Compound, Symmetry, System, Theory, "d_min(Ti–Sb), q = +1 [Å]", Titanium displacement from the lattice site in the +1 charge state [Å], "d_min(Ti–Sb), q = 0 [Å]", Titanium displacement from the lattice site in the 0 charge state [Å], "d_min(Ti–Sb), q = -1 [Å]", Titanium displacement from the lattice site in the -1 charge state [Å]
tetragonal GaAlSb2 (gallium aluminum antimonide), "P-4m2, No. 115", "Ti substitutional on Ga, ordered alloy", r2SCAN+rVV10, 2.69, 0.06, 2.71, 0.04, 2.73, 0.02